DFT results

Task: estimate the r2SCAN with spin–orbit coupling result for conduction electrons in ordered Ba1.5Sr0.5Si [Pmc2_1, orthorhombic] (remark: The undoped crystal's own electrons and holes change the coefficient by 10 μV/K or more up to 10¹⁸ per cm³ at 600 K and up to 10¹⁹ at 900 K, and the second set's often at heavier doping and lower temperature too. Those values hang on the gap, and on giving electrons and holes the same relaxation time. r2SCAN usually makes a gap too narrow. HSE06 gives these bands a gap of 0.60 eV).
Answer: highest power factor over relaxation time (with a coefficient of at least 100 microvolt per K, 300 K) 3.0 ×10¹⁰ W/(m K² s) and highest power factor over relaxation time (with a coefficient of at least 100 microvolt per K, 600 K) 9.6 ×10¹⁰ W/(m K² s)

Q: What does r2SCAN with spin–orbit coupling give for holes in Te3SeO8 [P-1]?
A: The highest power factor over relaxation time (300 K) is 9.8 ×10¹⁰ W/(m K² s), the highest power factor over relaxation time (600 K) is 13 ×10¹⁰ W/(m K² s) and the highest power factor over relaxation time (900 K) is 15 ×10¹⁰ W/(m K² s).

Task: estimate the HSE06 with spin–orbit coupling result for p-type conduction in ordered Hg0.5Zn0.5Te [Pmn2_1, orthorhombic].
Answer: highest power factor over relaxation time (300 K) 3.4 ×10¹⁰ W/(m K² s), highest power factor over relaxation time (600 K) 11 ×10¹⁰ W/(m K² s) and highest power factor over relaxation time (900 K) 22 ×10¹⁰ W/(m K² s)

Task: estimate the r2SCAN with spin–orbit coupling result for p-type conduction in Sr7H12Cl2 [P-6, hexagonal].
Answer: highest power factor over relaxation time (300 K) 12 ×10¹⁰ W/(m K² s), highest power factor over relaxation time (600 K) 21 ×10¹⁰ W/(m K² s) and highest power factor over relaxation time (900 K) 27 ×10¹⁰ W/(m K² s)

Q: What does r2SCAN with spin–orbit coupling give for p-type conduction in chalcopyrite cadmium germanium arsenide (remark: The undoped crystal's own electrons and holes change the coefficient by 10 μV/K or more up to 10¹⁹ per cm³ at 600 K and up to 10¹⁹ at 900 K, and the second set's often at heavier doping and lower temperature too. Those values, of which some even have their sign reversed, hang on the gap, and on giving electrons and holes the same relaxation time. r2SCAN usually makes a gap too narrow. HSE06 gives these bands a gap of 0.52 eV)?
A: The highest power factor over relaxation time (300 K) is 6.9 ×10¹⁰ W/(m K² s), the highest power factor over relaxation time (600 K) is 25 ×10¹⁰ W/(m K² s) and the highest power factor over relaxation time (900 K) is 47 ×10¹⁰ W/(m K² s).

Task: estimate the HSE06 with spin–orbit coupling result for p-type conduction in ordered In0.5Ga0.5F2 [C2/c, monoclinic].
Answer: highest power factor over relaxation time (300 K) 8.5 ×10¹⁰ W/(m K² s), highest power factor over relaxation time (600 K) 18 ×10¹⁰ W/(m K² s) and highest power factor over relaxation time (900 K) 25 ×10¹⁰ W/(m K² s)

Q: What does HSE06 with spin–orbit coupling give for p-type conduction in B-type scandium oxide?
A: The highest power factor over relaxation time (with a coefficient of at least 100 microvolt per K, 300 K) is 9.1 ×10¹⁰ W/(m K² s).

Task: estimate the r2SCAN with spin–orbit coupling result for conduction electrons in copper(I) iodide (CuI) [P-3m1, trigonal].
Answer: highest power factor over relaxation time (300 K) 4.0 ×10¹⁰ W/(m K² s), highest power factor over relaxation time (600 K) 19 ×10¹⁰ W/(m K² s) and highest power factor over relaxation time (900 K) 41 ×10¹⁰ W/(m K² s)

Q: What does r2SCAN with spin–orbit coupling give for p-type conduction in Li8CeO6 [R-3, rhombohedral]?
A: The highest power factor over relaxation time (300 K) is 19 ×10¹⁰ W/(m K² s), the highest power factor over relaxation time (600 K) is 21 ×10¹⁰ W/(m K² s) and the highest power factor over relaxation time (900 K) is 19 ×10¹⁰ W/(m K² s).

Task: estimate the r2SCAN with spin–orbit coupling result for conduction electrons in Sr(OH)2·H2O [Pmc2_1, orthorhombic].
Answer: highest power factor over relaxation time (300 K) 2.9 ×10¹⁰ W/(m K² s), highest power factor over relaxation time (600 K) 8.1 ×10¹⁰ W/(m K² s) and highest power factor over relaxation time (900 K) 15 ×10¹⁰ W/(m K² s)

Q: What does HSE06 with spin–orbit coupling give for holes in Cu4TiTe4 [I-42m]?
A: The highest power factor over relaxation time (300 K) is 12 ×10¹⁰ W/(m K² s), the highest power factor over relaxation time (600 K) is 30 ×10¹⁰ W/(m K² s) and the highest power factor over relaxation time (900 K) is 44 ×10¹⁰ W/(m K² s).

Task: estimate the r2SCAN with spin–orbit coupling result for conduction electrons in Sr2CrN3 [P-1, triclinic] (remark: The undoped crystal's own electrons and holes change the coefficient by 10 μV/K or more up to 10¹⁹ per cm³ at 900 K, and the second set's often at heavier doping and lower temperature too. Those values hang on the gap, and on giving electrons and holes the same relaxation time. r2SCAN usually makes a gap too narrow. HSE06 gives these bands a gap of 1.94 eV).
Answer: highest power factor over relaxation time (300 K) 11 ×10¹⁰ W/(m K² s), highest power factor over relaxation time (600 K) 23 ×10¹⁰ W/(m K² s) and highest power factor over relaxation time (900 K) 29 ×10¹⁰ W/(m K² s)